DFT results

Task: estimate the HSE06 result for rhombohedral NbSr$_3$Ba$_3$O$_8$ (space group R-3m, No. 166).
Answer: computed band gap 0.0 eV

Q: What does HSE06 give for orthorhombic Cs$_2$HPO$_3$ (space group Pnma, No. 62)?
A: The computed band gap is 6.5 eV.

Q: What does HSE06 give for LaCo2AlC (space group Cmcm)?
A: The computed band gap is 0.0 eV.

Q: What does HSE06 give for trigonal OsCoBaO$_6$ (space group P312, No. 149)?
A: The computed band gap is 1.8 eV.